compound, symmetry, case, functional, volume [Å³ per atom]
InAl2BP4, R3m, -, MACE-MPA-0 (machine-learned potential), 20
InAl3P2As2, R3m, at 4 GPa, r2SCAN, 22
tetragonal AlNa2F5, P4/mmm, -, MS0, 13
cubic ScLiC, F-43m, +1% axial strain in the [111] direction, PBEsol, 12
monoclinic Al3GaPN2As, Pm, -, r2SCAN, 15
In3Al, Cmmm, -, r2SCAN, 24
tetragonal AgPtSr2N, P4/mmm, -, HSE06, 23
tetragonal IrTa2, I4/mmm, -, AM05, 16
orthorhombic AuK2Br2Cl2, Cmmm, -, PBEsol, 31
Zr2WAu, Fm-3m, -, PET-OMat-S (machine-learned potential), 19
orthorhombic WMoNb3, Cmcm, -, PBEsol, 17
InClBr2, Cm, -, MACE-MPA-0+D3(BJ) (machine-learned potential), 30
cubic AlIrNiTi, F-43m, under 8 GPa, HSE06, 13
rhombohedral Au2TlSb, R-3m, -, PET-OMAD-S (machine-learned potential), 23
orthorhombic InGaNAs, Pmn2_1, -, r2SCAN, 19
rhombohedral AuCa2O2Br, R-3m, -, PET-MAD-S 1.6 (machine-learned potential), 20